{"formula": "Al2Ti", "sg": "Cmmm", "case": "0.2 at.% excess Ti, with the a axis shorter than b", "xc": "PBEsol + dilute-defect thermodynamics", "remark": "the same calculation in r2SCAN missed its lab check on diffusion in compounds; a lower path may exist; may not be converged with the cell's size", "effective activation energy of Ti interstitial diffusion along the c axis at 300 °C (formation + migration) [eV]": 4.77}
{"formula": "Cu-for-Mo substitution at the (211) twin boundary in C11b MoSi2", "case": "1 solute atom per 0.85 nm²", "xc": "GGA-PBEsol", "remark": "not checked against measurements", "minimum segregation energy over all sites, relative to a substitutional site in bulk MoSi2 (negative if bound) [eV]": -0.97}
{"formula": "amorphous InGaZnO4 with 6.9 OH per nm²", "case": "Ti atom (in Cl3Ti; bonded to 3 Cl, and to 2 O of the surface) of the adsorbed product of the step O-H* + TiCl4 → O-TiCl3* + HCl, coverage 0.86 per nm²", "xc": "PBEsol ΔSCF on r2SCAN+rVV10 geometries", "remark": "not checked against measurements; one small patch, and a learned potential made the glass; the surface is metastable, as it has a lower form; the product may have lower forms; less sure, as electrons probably drifted into a level that the hole pulls down; less sure for a transition metal in a compound", "Ti 2p3/2 binding energy shift relative to Ti bonded to 4 Cl in gas-phase TiCl4 [eV]": -2.33}
{"formula": "benzotriazole adsorbed on bare Ge(100), with buckled dimers (p(2×2))", "case": "molecularly adsorbed at 0.78 per nm²", "xc": "r2SCAN+rVV10", "shortest interfacial N-Ge bond, adsorbate N to substrate Ge [angstrom]": 2.04, "largest N-N bond length change upon adsorption [angstrom]": -0.036, "largest N-H bond length change upon adsorption [angstrom]": 0.023}
{"formula": "amorphous Ga-Zn oxide (Ga:Zn = 1:1)", "case": "O atom (bonded to 1 Ga and 3 Zn; 3.87 Å from the defect) at interstitial H (charge -1; as H on metal; nearest metals Zn at 1.7 Å, Zn at 1.8 Å, Ga at 2.5 Å, Zn at 3.1 Å and Ga at 3.3 Å)", "xc": "LAK on r2SCAN geometries", "remark": "such values missed their lab check; a learned potential made the glass; usually not the lowest form at this charge", "¹⁷O quadrupole coupling constant (C_Q) [MHz]": -3.10}
{"formula": "pair of neutral Ge and Rb atoms in vacuum", "case": "lowest-energy state found, separate α and β spatial orbitals", "xc": "scalar-relativistic CCSD(T)", "remark": "unlike r2SCAN's", "net number of unpaired electrons at 0.5 Å": 1, "net number of unpaired electrons at 0.7 Å": 1, "net number of unpaired electrons at 2.2 Å": 1}
{"formula": "one Mo atom on a free-standing octahedral (1T) ZrS2 monolayer missing one S atom from the upper face and a nearest S atom from the lower face", "xc": "rev-vdW-DF2 on r2SCAN+rVV10 geometries", "remark": "not checked against measurements; may not be converged; the empty opening is metastable; a trap on the path costs more to leave; assumes that the spin changes freely", "Eb for penetration through the sheet, from the landing site [eV]": 0.97}
{"formula": "reaction Ir(EtCp)(cod)* + O* → Ir(cyclo[CCH2CH2CHCHCH2CH2CH])(EtCp)* + OH* on Ir(111)", "case": "cod: 1,5-cyclooctadiene", "xc": "RPBE//rev-vdW-DF2", "remark": "this method puts whole depositions too far uphill", "ΔE_rxn (species adsorbed separately) [eV]": -0.70}
{"formula": "fluorinated monoclinic ZrO2(-111), with 18.0 F per nm²", "case": "band of the Zr-F stretch of F bonded to two Zr (mixed with the antisymmetric Zr-F stretch of F bonded to three Zr; skeletal bend at Zr bonded to five F and three O; 6 modes per cell), cell area 1.3 nm²", "xc": "r2SCAN+rVV10", "bond length averaged over the stretching bonds [angstrom]": 2.020, "Cartesian spring constant between the bonded atoms along the internuclear axis [eV/Å²]": 11.5}
{"formula": "amorphous In-Ga-Zn-O (In:Ga:Zn = 1:2:1)", "case": "O atom (neighbours Ga at 1.83 Å (which has 4 O), Ga at 1.89 Å (4 O), Zn at 1.92 Å (4 O); 2.41 Å from the defect) at an O vacancy (charge 0; the missing O was bonded to 3 Ga; nearest metals Ga at 1.5 Å, Ga at 1.7 Å, Ga at 2.6 Å, Ga at 3.4 Å and Zn at 3.4 Å)", "xc": "r2SCAN with half a core hole", "remark": "such values missed their lab check; a learned potential made the glass", "O K-edge NEXAFS onset shift referenced to the same atom without the defect [eV]": 0.14, "ΔE_centroid (O K-edge XAS, relative to the same atom without the defect) [eV]": -0.29}
{"formula": "V_O near the SiO2/Si0.5Ge0.5(001) interface, Si0.5Ge0.5 strained to Si", "case": "in a-SiO2, 4.5 Å from interface 2, site bonded to 2 Si, EF at the Si0.5Ge0.5 VBM, referenced to molecular O2", "xc": "HISS", "remark": "one site in one model; not checked against measurements", "formation energy of the defect with charge q = +1 [eV]": 8.44, "formation energy of the defect with charge q = 0 [eV]": 6.25}
{"formula": "TaBr5 on an otherwise clean Cu(111) surface", "case": "molecularly adsorbed at 1.14 per nm²", "xc": "rev-vdW-DF2", "shortest interfacial Ta-Cu bond, adsorbate Ta to substrate Cu [angstrom]": 2.56}
{"formula": "pair of neutral Mo and Ru atoms in vacuum", "case": "lowest-energy state found, with respect to the isolated atoms", "xc": "scalar-relativistic MP2", "remark": "not checked against measurements", "interaction energy ΔE_int at 0.45 Å [eV]": 3682.1, "interaction energy ΔE_int at 0.5 Å [eV]": 2668.5, "interaction energy ΔE_int at 0.6 Å [eV]": 1513.5, "interaction energy ΔE_int at 0.7 Å [eV]": 897.5, "interaction energy ΔE_int at 0.8 Å [eV]": 525.8, "interaction energy ΔE_int at 0.9 Å [eV]": 304.9}
{"formula": "amorphous SiO2 between Ru(0001) electrodes with 1.1 more O per nm²", "case": "Si atom (bonded to 3 O at 1.65 to 1.73 Å and 1 Ru at 2.34 Å; 2.1 Å into the amorphous SiO2 from the electrode's outer plane) in a stack", "xc": "PBEsol ΔSCF on r2SCAN geometries", "remark": "atoms' shifts narrowly missed their lab check; one small model of the interface; the shift's zero is unsure by a few tenths of an eV; the frozen core made Si's shifts 12% too large in test molecules", "ΔBE(Si 2p) vs. the mean in amorphous SiO2 at 3–5.5 Å from the metal [eV]": -1.55, "initial-state term of ΔEB(Si 2p) relative to the mean EB at 3–5.5 Å from the metal in the a-SiO2 [eV]": -0.03, "final-state (relaxation) component of the Si 2p chemical shift referenced to the mean peak position in amorphous SiO2 at 3 to 5.5 Å from the metal [eV]": -1.52}
{"formula": "the second transition state in the aqueous cleavage of the Si-O bond of Si(OH)3-OSi(OH)3 (a cluster model of SiO2) by acid hydrolysis with H3O⁺", "case": "1 further explicit water, etchant at 1 mol/L, associative path; at this point: Si-O breaks and H transfer", "xc": "ωB97M-V/SMD//B3LYP-D4", "Wiberg bond index (WBI) for the Si-O bond to the departing group": 0.22, "IAO charge on the central Si atom [e]": 1.93, "IAO charge on the leaving O [e]": -0.84}
{"formula": "P at the (20-21)[1-210] symmetric tilt grain boundary in hcp Ru", "case": "1.39 solute atoms per nm²", "xc": "GGA-PBEsol", "remark": "the same calculation in r2SCAN missed its lab check", "lowest segregation energy E_seg,min with respect to the most stable solute site in bulk Ru (negative if bound) [eV]": -1.32}